HSE06-D3(BJ)//r2SCAN+rVV10 gives a neutral Sb atom on As's site in bare c(4×4)β-reconstructed AlAs(001) surface (1.28 nm² simulation cell) (remark: r2SCAN+rVV10 missed its lab check) a segregation energy E(L1) − E(L8) of -1.06 eV, a segregation energy from the eighth atomic layer to the second atomic layer (a fourfold site next to two anions) (negative if favourable) of -0.49 eV, a segregation energy from the eighth atomic layer to the second atomic layer (a threefold site next to one anion) (negative if favourable) of -0.57 eV, a segregation energy from the eighth atomic layer to the fourth atomic layer (negative if favourable) of -0.19 eV and a 8th-to-6th-layer segregation energy (negative if favourable) of 0.04 eV.
HSE06-D3(BJ)//r2SCAN+rVV10 predicts that a neutral S atom on Ge's site in H-passivated Ge(111) (1.25 nm² simulation cell) (remark: r2SCAN+rVV10 missed its lab check; includes a rearrangement of the surface; the dopant has lost some of that site's bonds) has a segregation energy E(L1) − E(L8) of -0.69 eV.